Al2BP3 (100) in No. 44, 9.0 Å film by HSE12s → CBM depth below vacuum 4.54 eV
In2Ga2AsSb3 in P3m1, (11-20) surface, 11.0 Å film by DFT-HSE06 → CBM depth below vacuum 3.85 eV
O8Sr2Zr3 (110) in No. 12, 5.6 Å film by HISS → CBM depth below vacuum 1.49 eV
HfSe4Te in No. 12, free-standing 2D crystal, 1 layer by optB88-vdW → CBM depth below vacuum 4.84 eV
AgGaSTe (010) in No. 9, 4.2 Å film by DFT (LDA) → CBM depth below vacuum 3.89 eV
As2Ga2In3Sb3 (11-20) in No. 160, 6.6 Å film by DFT-r2SCAN → CBM depth below vacuum 4.45 eV
Al3As5BGa (11-20) in No. 160, 3.9 Å film by DFT-r2SCAN → CBM depth below vacuum 3.73 eV
CaF6Mn (100) in No. 12, 11.7 Å film by HSEsol → CBM depth below vacuum 5.58 eV
Sc4C2SSe in P-6m2, (11-20) surface, 3.4 Å film by DFT-PBEsol → CBM depth below vacuum 2.87 eV
H6Li2O6Pt in No. 147, free-standing 2D crystal, 2 layers by HSE06+D3 → CBM depth below vacuum 0.83 eV
C2CsN5 (001) in No. 15, 6.0 Å film by DFT-PBEsol → CBM depth below vacuum 2.15 eV
lithium metaplumbate (Li2PbO3), (010) thin film, about 14 Å thick, with Cr for the outermost Pb by DFT-PBEsol → CBM depth below vacuum 5.02 eV